DFT results

| compound | symmetry | functional | result | observed |
|---|---|---|---|---|
| rock-salt rubidium iodide | - | rev-vdW-DF2 | mass density 3.60 g/cm^3; decomposition energy (negative if stable) -267 meV per atom | density 3.55 g/cm³ (NaCl type) |
| PbLuCuTe₃ | Cmcm, no. 63 | r2SCAN+rVV10 | mass density 8.21 g/cm^3; decomposition energy (negative if stable) 24 meV per atom; cohesive energy (E_coh) 4.02 eV atom⁻¹ | - |
| NaBTeO₅ | C2, no. 5 | r2SCAN | mass density 4.98 g/cm^3; decomposition energy (negative if stable) 52 meV per atom; cohesive energy (E_coh) 4.67 eV atom⁻¹ | - |
| Ca3BN3 | P4/mmm | r2SCAN | mass density 2.82 g/cm^3; decomposition energy (negative if stable) -53 meV per atom; cohesive energy (E_coh) 5.10 eV atom⁻¹ | - |
| K₂Pb₂Se₃ | C2/c, no. 15 | r2SCAN+rVV10 | mass density 5.02 g/cm^3; decomposition energy (negative if stable) 17 meV per atom; cohesive energy (E_coh) 3.23 eV atom⁻¹ | - |
| BaBiO2I | Cmcm | PBE | mass density 6.38 g/cm^3; decomposition energy (negative if stable) -98 meV per atom; cohesive energy (E_coh) 4.23 eV atom⁻¹ | - |
| Ag₂FeTeO₆ | P1, no. 1 | r2SCAN | mass density 6.38 g/cm^3; decomposition energy (negative if stable) 12 meV per atom; cohesive energy (E_coh) 3.88 eV atom⁻¹ | - |
| beryllium carbonate | Ama2, no. 40 | PBE | mass density 2.15 g/cm^3; cohesive energy (E_coh) 6.12 eV atom⁻¹ | - |
| LiCrVF6 | R3 | PBE | mass density 3.45 g/cm^3; cohesive energy (E_coh) 4.69 eV atom⁻¹ | - |
| BaPO3 | P63mc | PBE | mass density 4.16 g/cm^3; decomposition energy (negative if stable) 72 meV per atom; cohesive energy (E_coh) 5.59 eV atom⁻¹ | - |
| LiRh₆SiP₃ | P-6m2, no. 187 | r2SCAN | mass density 8.25 g/cm^3; cohesive energy (E_coh) 5.31 eV atom⁻¹; Fermi-level density of states 0.40 per eV per atom | - |
| LiCoVF₆ | P4₂nm, no. 102 | r2SCAN+U | mass density 3.85 g/cm^3; decomposition energy (negative if stable) -8 meV per atom | - |
| Tl₂AgGaF₆ | R-3, no. 148 | r2SCAN+rVV10 | mass density 7.51 g/cm^3; decomposition energy (negative if stable) -19 meV per atom; cohesive energy (E_coh) 3.87 eV atom⁻¹ | - |
| LiLu5Ti2O12 | P-1 | r2SCANh | mass density 8.54 g/cm^3 | - |
| MgNb₂N₄ | Pm, no. 6 | r2SCAN | mass density 5.19 g/cm^3; decomposition energy (negative if stable) 120 meV per atom; cohesive energy (E_coh) 5.85 eV atom⁻¹ | - |
| LiSrVS4 | I-4 | PBE | mass density 2.70 g/cm^3; decomposition energy (negative if stable) 39 meV per atom; cohesive energy (E_coh) 4.25 eV atom⁻¹ | - |